First-principles data

* antipolar orthorhombic (Pbca) HfO2 with Mn on 3.12% of the cation sites and compensating vacancies on 1.56% of the O sites, stress-free, one quasi-random Hf31MnO63 cell: HSE06 on r²SCAN+rVV10 geometries (remark: not checked against measurements) total energy difference with respect to the polar Pca2_1 polymorph -11.0 meV per formula unit
* vacancy-compensated Ba-doped HfO₂ (monoclinic, P21/c) with 9.38% Ba on cation sites and 4.69% vacancies on O sites, zero stress, one Hf₂₉Ba₃O₆₁ special quasirandom structure (SQS): r2SCAN (remark: not checked against measurements; a more distorted form of the stress-free polar phase is lower) total energy difference with respect to the polar Pca2_1 polymorph -60.8 meV per formula unit
* tetragonal Hf₀.₅Zr₀.₅O₂ in P42/nmc with Y at 6.25% and Ce at 3.12% of the cation sites and O vacancies at 1.56% of the O sites for charge neutrality, zero stress, one Zr₁₅Hf₁₄Y₂CeO₆₃ special quasirandom structure (SQS): LDA (remark: the same calculation in r2SCAN+rVV10 missed its lab check) total energy difference with respect to the polar Pca2_1 polymorph -3.7 meV per formula unit
* non-polar orthorhombic (Pbcn) HfO2 with Ce on 6.25% of the cation sites, with the dopants filling adjacent cation planes in turn, normal to the polar phase's b axis, unstrained Hf₃₀Ce₂O₆₄ supercell: PBEsol (remark: not checked against measurements) total energy difference with respect to the polar Pca2_1 polymorph 62.9 meV per formula unit
* In/Ta co-doped tetragonal ZrO₂ (P42/nmc) with 3.12% In and 3.12% Ta on the cation sites, zero stress, one Zr₃₀InTaO₆₄ special quasirandom structure (SQS): r²SCAN+rVV10 (remark: this method missed its lab check) total energy difference with respect to the polar Pca2_1 polymorph 29.4 meV per formula unit
* Gd/Nb co-doped tetragonal HfO₂ (P42/nmc) with 6.25% Gd and 6.25% Nb on the cation sites, zero stress, one Hf₂₈Gd₂Nb₂O₆₄ special quasirandom structure (SQS): PBEsol (remark: the same calculation in r2SCAN+rVV10 missed its lab check; the tetragonal cell is distorted, and is tetragonal only on average) total energy difference with respect to the polar Pca2_1 polymorph 44.5 meV per formula unit
* oxygen-deficient antipolar Pbca ZrO₂ with cation fractions of 6.25% La and 6.25% Al compensated by vacancies at 3.12% of the oxygen positions, zero stress, one Zr₂₈La₂Al₂O₆₂ special quasirandom structure (SQS): PBEsol (remark: not checked against measurements; the polar phase is strongly distorted) total energy difference with respect to the polar Pca2_1 polymorph -5.5 meV per formula unit
* Sc/Nb co-doped tetragonal HfO₂ (P42/nmc) with 6.25% Sc and 6.25% Nb on the cation sites, zero stress, one Hf₂₈Sc₂Nb₂O₆₄ special quasirandom structure (SQS): r²SCAN+rVV10 (remark: this method missed its lab check) total energy difference with respect to the polar Pca2_1 polymorph 69.5 meV per formula unit